First-principles data

reaction Mo(PhEt)2* → Mo(cyclo[C(CHCH3)CHCHCHCHCH])(PhEt)* + H* on Mo(110) precovered with 1.1 PhEt per nm², 1.75 nm² cell, PhEt: ethylbenzene; rev-vdW-DF2 (remark: this method missed its lab check on clean surfaces' barriers; any barrier to entering the layer is left out); saddle-point energy with respect to the gaseous reactant -1.57 eV
reaction Cu(hfac)2* → Cu(CF3C(O)CC(CF3)O)(hfac)* + H* on Al-terminated θ-CuAl2(001) precovered with 3.8 CH3 per nm², 1.83 nm² cell, hfac: hexafluoroacetylacetonate; optB88-vdW//rev-vdW-DF2 (remark: the same calculation in rev-vdW-DF2 missed its lab check on clean surfaces' barriers; the surface itself rearranges; the search may have missed a lower arrangement of the layer); saddle-point energy with respect to the gaseous reactant -3.82 eV